Computed values

According to r²SCAN+rVV10, CH4 at the mono-Cl-terminated Ge(111) surface, one Cl per topmost Ge (molecular adsorption, coverage 0.80 nm⁻²) (remark: not checked against measurements) has a binding energy to the surface (negative if bound) of -0.10 eV.

At the optB88-vdW//rev-vdW-DF2 level, (CH3)2NNH2* → CH3N(CH2)NH2* + H* on EtCp-precovered Mo(110) (2.3 EtCp/nm²) (supercell area of 1.75 nm²) (remark: the same calculation in rev-vdW-DF2 missed its lab check on clean surfaces' barriers; the clean surface's cell may differ in width) shows a ΔΔE_TS (covered − clean, each vs. gas phase) of 1.16 eV.

According to rev-vdW-DF2, the reaction SiH2I2* → SiH2I* + I* on Ni-terminated δ-Ni2Si(100) (axes b < a < c) precovered with 2.9 PF3 per nm² (1.05 nm² cell) (remark: not checked against measurements; the layer rearranges into a higher form than its reference, and a lower one may exist; a pose with a barely broken bond is lower; an adsorbate has partly split; an adsorbed state may be short-lived; it may split as it lands) has a reaction energy with each species adsorbed separately of -0.76 eV.

At the HISS + transition-state theory with a kT/h prefactor level, an O dangling bond with a single Si backbond near the SiO2/Si-strained Si0.75Ge0.25(110) interface (5.7 Å into the amorphous SiO2 from interface 1, total charge 0, reaction: O-H → bare O + H on a nearby anion) (remark: one path at one site in one model; not checked against measurements) shows an order of magnitude, log10(k/s⁻¹), of the forward rate with zero-point vibrational energy correction at 125 °C of -20.2 and an order of magnitude, log10(k/s⁻¹), of the forward rate with zero-point vibrational energy correction at 400 °C of -6.5.

According to PBEsol ΔSCF on HSE06 geometries, a Hf atom (bonded to 6 O at 1.91 to 2.41 Å; 4.2 Å from the defect's centre; 4.1 Å into the amorphous HfO2 from the interface) at an O vacancy with added H (charge +3; 5.1 Å into the amorphous HfO2 from the interface) in a stack of a-HfO2/a-InGaZn4O7 stack (remark: atoms' shifts narrowly missed their lab check; one small model of the interface; includes a wider rearrangement of the stack; atoms move off their sites; the passivant doesn't stay bonded at the defect; the defect has rebonded away from its first site; the frozen core made Hf's shifts 21% too large in test molecules) has an E_B − ⟨E_B⟩ for Hf 4f (average taken inside the amorphous HfO2 without the defect) of 0.33 eV, a Hf 4f ΔBE (initial-state part, ref. mean BE inside a-HfO2 without the defect) of 0.31 eV and a final-state contribution to the Hf 4f core-level shift relative to the mean line inside defect-free amorphous HfO2 of 0.02 eV.

At the r²SCAN level, Zn2SnO4 (P4122) with Si on 12.5% of the Zn sites (3.1×10²¹ cm⁻³) (periodic array of neutral dopants, site beside 4 O, at the undoped r2SCAN lattice, lowest competing form, site symmetry 2) (remark: not checked against measurements) shows an energy relative to the preferred form with site symmetry 1 of 0.35 eV, an avg. NN bond length at the Si atom of 1.659 Å, a smallest first-neighbour distance around silicon of 1.655 Å, a longest bond length around Si of 1.662 Å and an off-site displacement of the silicon atom of 0.04 Å.

At the RPBE ΔSCF on r²SCAN+rVV10 geometries level, a surface Ru atom (bonded to H and 9 Ru, and to C and Si of the adsorbate; 0.1 Å above the adsorbate-free surface's top heavy atom; one of 2 alike) beside the adsorbed product of the step SiMe3(NMe2) → SiMe3* + NMe2* on bare Ru(0001) slab (areal coverage of 0.99 per square nanometer) (remark: its lab check passed, but had no case like this; the product may have lower forms) shows a Ru 3d5/2 core-level binding energy relative to E_F (calibrated against one experimental peak) of 279.75 eV and a ΔBE(Ru 3d5/2) vs. the substrate peak of -0.25 eV.

At the r²SCAN ΔSCF on r²SCAN+rVV10 geometries level, a C atom (bonded to H and 2 N) of intact adsorbed imidazole on hydroxylated anatase TiO2(001), with 4.7 terminal OH per nm² (coverage 0.78 per nm²) (remark: not checked against measurements; the real surface's full reconstruction is left out) shows a core-level C 1s binding-energy shift (relative to C bonded to H and 2 N in gaseous imidazole) of 0.29 eV, an initial-state part of the C 1s shift (relative to C bonded to H and 2 N in gaseous imidazole) of 1.71 eV and a final-state (screening) part of the C 1s shift (relative to C bonded to H and 2 N in gaseous imidazole) of -1.42 eV.

At the r²SCAN level, a freestanding NW (wire axis ∥ [111], D = 0.44 nm) of Al1 Ru1 in Pm-3m (wire stoichiometry Al3Ru3, 6 atoms in the 1D unit cell, temperature 300 K, axial current flow) (remark: not checked against measurements; magnetic here, unlike the bulk, perhaps spuriously; another spin state competes; another spin state is nearly tied, and may conduct very differently) shows a Sharvin conductance of 1.49 G₀, an area-normalized ballistic conductance of 0.747 ×10¹⁵ S/m², an area-normalized ballistic conductance relative to bulk of 0.538, a ratio of electrical conductivity to that of the bulk for a common constant relaxation time of 0.421 and a percentage of ballistic conductance carried by majority-spin electrons of 7 %.

At the PBEsol (partly with r²SCAN force constants) + T-matrix and Boltzmann transport level, substitutional Ce on the Zn site in Ga1 In1 O4 Zn1 in R3m (orientationally averaged, ordered configuration, 1×10²⁰ cm⁻³ defects in the +2 charge state, without scattering by free carriers) (remark: the same calculation in r2SCAN missed its lab check on dopants that give free carriers; the real, disordered material conducts heat much less well) shows a lattice thermal conductivity at 300 K with defect scattering from the mass difference only of 19.5 W m-1 K-1.

At the r²SCAN-D4/SMD//B3LYP-D4 with no outer waters level, the solution equilibrium [Fe(H2O)6]^3+ + C4H13N3 <=> [Fe(C4H14N3)(OH)(H2O)3]^3+ + 2 H2O with water as the solvent (ligand, in any protonation state: diethylenetriamine) (remark: the same calculation in ωB97M-V/SMD missed its lab check; the method's mean absolute error on like measurements is 10.1 log units) shows a common logarithm of the equilibrium binding constant at 25 °C of 28.9.

According to HSE, the O_N defect near the Al2O3-on-GaN(0001) interface (3.5 Å into the GaN from interface 2, the N face, (000-1), of GaN against Al2O3, at a site bonded to 4 Ga, Fermi level at the VBM of GaN, against O2 molecules and N2 molecules) (remark: one site in one model; not checked against measurements) has a ΔE_f, charge state +1 of -4.19 eV.

At the rev-vdW-DF2 level, the reaction TaCp(NH)(CO)2* → TaCp(CO)2* + NH* on N-terminated ε-TaN(10-11) (remark: this method puts whole depositions too far uphill; a pose with a barely broken bond is lower) shows a reaction energy with each species adsorbed separately of -0.22 eV.

At the RPBE on r²SCAN geometries level, substitutional Rh on the N site in Al1 N1 Ti2 in P6_3/mmc (remark: not checked against measurements) shows a solution energy of Rh relative to bulk Rh and N2 of 6.38 eV.

At the transition-state theory with Eckart tunneling on PW6B95-D3(BJ)//ωB97X-D3(BJ) level, the vapor-phase exchange reaction of Ta(CH3)3Cl2 with SiH3N(CH3)2 yielding Ta(N(CH3)2)(CH3)3Cl and SiH3Cl (remark: not checked against measurements) shows a base-10 logarithm of the limiting high-pressure rate constant k_∞ in cm³ molecule⁻¹ s⁻¹ at 100 °C of -26.5, a base-10 logarithm of the limiting high-pressure rate constant k_∞ in cm³ molecule⁻¹ s⁻¹ at 200 °C of -24.3, a base-10 logarithm of the limiting high-pressure rate constant k_∞ in cm³ molecule⁻¹ s⁻¹ at 300 °C of -22.9 and a base-10 logarithm of the limiting high-pressure rate constant k_∞ in cm³ molecule⁻¹ s⁻¹ at 400 °C of -21.8.

According to LAK on r²SCAN geometries, InGaZnO4 (R3m) with [W_Ga] = 7.7×10²⁰ cm⁻³ (6.25% of all Ga sites) (Ga and Zn in separate layers, periodic neutral dopants, undoped r2SCAN lattice, site symmetry 3m, no SOC) (remark: not checked against measurements; another form is close in energy, and other methods may prefer it) has an electron–dopant scattering potential (rms matrix element × cell volume) for states 0.60 Å⁻¹ apart and 1.09 eV from the band edge of 33 eV Å³.